Computed values

Calculations on Pt₄Ru₂Sc₃Zr₃ in I4/mmm, tetragonal with r2SCAN yield an E_form of -1.03 eV/atom. With HSE06, we obtain for In2TaAsO8 in Cmmm an E_form of -1.82 eV/atom. Calculations on NbYO₄ in P2₁/c, monoclinic with r2SCAN yield an E_form of -3.36 eV/atom. With PBEsol, we obtain for RhW in P4/mmm, tetragonal an E_form of -0.19 eV/atom. Calculations on AuAg₂RbS₂ in C2/m, monoclinic with r2SCAN+rVV10 yield an E_form of -0.52 eV/atom. Calculations on Ga₃CuP₂S₂ in P4̄m2, tetragonal with PBEsol yield an E_form of -0.50 eV/atom. With optB86b-vdW, we obtain for AlInP₂ in Pmmn, orthorhombic (remark: doubtful: it includes the strain energy of another functional's geometry) an E_form of -0.18 eV/atom. Calculations on SnHgAg₂S₂Se₂ in C2, monoclinic with MACE-MPA-0 (machine-learned potential) yield an E_form of -0.24 eV/atom. Calculations on BeMgSi₂P₄ in I4̄, tetragonal with HSE06 (remark: doubtful: it includes the strain energy of another functional's geometry) yield an E_form of -0.42 eV/atom. Measurements on V2C (phase not stated) find a formation enthalpy of -35.4 kcal/mol (298 K). Calculations on ε-Fe2N-type V₂C with optPBE-vdW yield an E_form of -0.53 eV/atom. With PBEsol, we obtain for MgNbPt2 in P4/mmm an E_form of -0.76 eV/atom. With BLYP, we obtain for PbCs₂ClI₂Br₃ in Fmm2, orthorhombic (remark: doubtful: it includes the strain energy of another functional's geometry) an E_form of -1.10 eV/atom. Calculations on BiLi₂RbCl₆ in R3̄, rhombohedral with PBEsol yield an E_form of -1.60 eV/atom. Calculations on Sn2GeS3Se3 in P3m1 with HSE06+D3(BJ) yield an E_form of -0.42 eV/atom. Calculations on SrAu2CuGe in Imm2 with r2SCAN yield an E_form of -0.43 eV/atom. With WC, we obtain for Sc₂Y₄C₃ in C2/m, monoclinic (remark: doubtful: it includes the strain energy of another functional's geometry) an E_form of -0.38 eV/atom. With HSE06, we obtain for Cu₂ScLuO₂Te₂ in P4mm, tetragonal an E_form of -1.90 eV/atom. Calculations on Au₂RhSc in P4/mmm, tetragonal with PBEsol yield an E_form of -0.72 eV/atom. Calculations on ZnMg₂STe₂ in Imm2, orthorhombic with mBEEF yield an E_form of -0.96 eV/atom. Calculations on GaNiTa in I4mm, tetragonal with HSE06 yield an E_form of -0.32 eV/atom. Calculations on Sr₂BaS₃ in P3̄m1, trigonal with PBEsol yield an E_form of -2.18 eV/atom. With PBEsol, we obtain for ReNbSSe₃ in P3m1, trigonal (remark: doubtful: it includes the strain energy of another functional's geometry) an E_form of -0.56 eV/atom. With N12, we obtain for HgBeS₂ in Cm, monoclinic an E_form of -0.45 eV/atom. Calculations on CsRbK2ZnAs2 in R3m with TPSS (remark: doubtful: it includes the strain energy of another functional's geometry) yield an E_form of -0.45 eV/atom. With PET-OMAD-S (machine-learned potential), we obtain for Pb₂MgSSe₂ in P3̄m1, trigonal an E_form of -0.76 eV/atom. With r2SCAN, we obtain for In₅PBi₂Sb₂ in R3m, rhombohedral an E_form of -0.15 eV/atom. With HSE06, we obtain for TiHg₂Se₂S₂ in Fmm2, orthorhombic an E_form of -0.63 eV/atom. With HSE06, we obtain for Ni₂Nb₃ in I4/mmm, tetragonal an E_form of -0.06 eV/atom. With rVV10, we obtain for AsPS₃ in Pc, monoclinic an E_form of -0.26 eV/atom. With PBEsol, we obtain for ZrP₂O₆F₂ in P3̄m1, trigonal (remark: doubtful: it includes the strain energy of another functional's geometry) an E_form of -2.80 eV/atom. With SevenNet-0 (machine-learned potential), we obtain for Al₂Au₃Ta in P4/mmm, tetragonal an E_form of -0.24 eV/atom. Calculations on AlIn₄P₅ in I4̄m2, tetragonal with MACE-MPA-0+D3(BJ) (machine-learned potential) yield an E_form of -0.25 eV/atom.